Simulation summary

Q: What does r2SCAN give for ordered Hf₀.₂₅Zr₀.₇₅N (Cmmm)?
A: The a is 6.469 Å, the b lattice parameter is 9.141 Å, the unit-cell edge length c is 3.228 Å, the calculated density is 8.842 g cm⁻³, the avg. NN distance rNN is 2.264 Å and the shortest Zr–neighbor distance in the first coordination shell is 2.285 Å.

Task: estimate the r2SCAN result for ZnSiN2 (R3m) (at 15 GPa).
Answer: a 2.983 Å, unit-cell edge length c 15.21 Å, calculated density 5.163 g cm⁻³, avg. NN distance rNN 1.744 Å, shortest Si–neighbor distance in the first coordination shell 1.623 Å and maximum first-shell Si–neighbour separation r_max 1.623 Å

Task: estimate the PBEsol result for chalcopyrite CuAlTe₂.
Answer: a 6.014 Å, unit-cell edge length c 11.97 Å, calculated density 5.303 g cm⁻³ and avg. NN distance rNN 2.581 Å
In experiments on it, a = 5.976, c = 11.8 Å (chalcopyrite, 298 K) and the density is 5.5 g/cm³ (chalcopyrite).

Task: estimate the r2SCAN result for Ta₂W₃CN₄ (P6̄m2) (biaxially strained by -2% in the (112̄0) plane).
Answer: a 2.886 Å, unit-cell edge length c 14.10 Å, calculated density 15.76 g cm⁻³, avg. NN distance rNN 2.156 Å, shortest Ta–neighbor distance in the first coordination shell 2.186 Å and maximum first-shell Ta–neighbour separation r_max 2.278 Å